First-principles data

Within PBEsol on HSE06 geometries, the F_O-Si_La complex in A-La2O3 (charge +1, spin 1/2, on the O site with 6 La at a mean 2.73 Å, about C1 symmetry, nucleus: La with 7 O at 2.40 to 2.86 Å, 3.8 Å from the atom with the most spin) (remark: this charge is never the stable one; the cell is far too small for this state) is found to have an integrated spin magnetization in the atom's Voronoi volume of 0.119 electrons.
The F_O-F_O complex in HfZrO4 (Pc) (polar orthorhombic phase, Hf and Zr in alternate (001) planes, charge -1, spin 1/2, on the O site with 1 Hf and 2 Zr at a mean 2.11 Å and the O site with 1 Hf and 2 Zr at a mean 2.11 Å, about C1 symmetry, nucleus: Zr with 6 O at 2.09 to 2.55 Å and 1 F at 2.14 Å, 3.31 Å from the atom with the most spin) was studied in HSE06 (remark: this charge is never the stable one), where its integrated spin magnetization in the atom's Voronoi volume equals 0.154 electrons, its PAW-sphere s spin population of the atom equals 0.016 electrons, its l = 1 component of the spin population in the atom's PAW sphere equals 0.003 electrons, its atomic d spin population ρd (PAW sphere) equals 0.082 electrons and its f-electron spin density integrated over the atomic PAW sphere equals 0.001 electrons.
Within HSE06, the Cl_O-Nb_Zr complex in baddeleyite (ZrO2) (charge +1, spin 1/2, on the O site with 3 Zr at a mean 2.09 Å, about C1 symmetry, nucleus: Zr with 7 O at 2.05 to 2.26 Å, 3.48 Å from the atom with the most spin) is found to have an integrated spin magnetization in the atom's Voronoi volume of 0.005 electrons, a PAW-sphere s spin population of the atom of 0.002 electrons and an atomic d spin population ρd (PAW sphere) of 0.003 electrons.
Within r²SCAN on HSE06 geometries, Ba on Hf's site next to a vacancy of O in monoclinic HfO2 (P21/c) (charge +1, spin 1/2, on the O site with 3 Hf at a mean 2.08 Å, about C1 symmetry, nucleus: Hf with 7 O at 2.02 to 2.32 Å, 4.81 Å from the atom with the most spin) (remark: this charge is never the stable one) is found to have an integrated spin magnetization in the atom's Voronoi volume of 0.000 electrons.
Within DD-PBE0 on HSE06 geometries, the point defect Nb_Si in 4H-SiC (4H polytype, charge 0, spin 1/2, on the quasi-cubic site of Si, about C1 symmetry, nucleus: Si with 4 C at 1.86 to 1.89 Å, 3.21 Å from the atom with the most spin) (remark: not fully relaxed) is found to have an integrated spin magnetization in the atom's Voronoi volume of 0.020 electrons.
Within DD-PBE0 on HSE06 geometries, the Si_B-Si_B complex in h-BN (P6_3/mmc) (at the measured lattice, charge +1, spin 1/2, about C1 symmetry, nucleus: Si with 4 N at 1.65 to 1.93 Å, part of the defect, 2.81 Å from the atom with the most spin) is found to have an integrated spin magnetization in the atom's Voronoi volume of 0.005 electrons.
The point defect Fe_Y in cubic Y2O3 (Ia-3) (charge +2, spin 3/2, on the Y site with 6 O at a mean 2.28 Å, about S6 symmetry, nucleus: Fe with 6 O at 1.94 Å, part of the defect and with the most spin) was studied in PBEsol on HSE06 geometries, where its integrated spin magnetization in the atom's Voronoi volume equals 2.524 electrons.
Within r²SCAN on HSE06 geometries, In on Ga's site next to Mn on Ga's site in wurtzite GaN (P63mc) (charge 0, spin 2, about Cs symmetry, nucleus: Mn with 4 N at 1.92 to 2.03 Å, part of the defect and with the most spin) is found to have an integrated spin magnetization in the atom's Voronoi volume of 3.697 electrons.